PBEsol+DMFT run on tetragonal CaFeSn3 (space group No. 107), (100)-oriented surface, 4.7 Å slab finished: largest lasting moment of a d shell in the paramagnet = 1.981 μB, largest instantaneous moment of a d shell = 2.365 μB
PBEsol+DMFT run on half-Heusler MgNiSb, cadmium substituting for magnesium, 12.5% Cd substitution finished: largest lasting moment of a d shell in the paramagnet = 0.055 μB, largest instantaneous moment of a d shell = 0.907 μB
PBEsol+DMFT run on Fe2O7PV, (010)-oriented film, film thickness ca. 8 Å, Miller–Bravais indices {11-20} in the hexagonal parent, S substitution at the outermost O positions finished: largest lasting moment of a d shell in the paramagnet = 3.782 μB, largest instantaneous moment of a d shell = 3.815 μB
PBEsol+DMFT run on CrTiHfN3 (space group P3m1), neutral Ti vacancy, 24-atom cell (remark: not the ground state) finished: largest lasting moment of a d shell in the paramagnet = 2.623 μB, largest instantaneous moment of a d shell = 2.914 μB